First-principles data

| crystal | case | functional | remark | passivation reaction energy (negative if exothermic) exchanging atoms with grey As and Ge (Fermi level at mid-gap of Ge) [eV] |
|---|---|---|---|---|
| As_Ge at a Ge dangling-bond site backed by three Ge atoms near the Ge(001)/GeO2 interface | at a depth of 1.4 Å in the Ge from interface 2 | r²SCAN | one site in one model; not checked against measurements | -0.61 |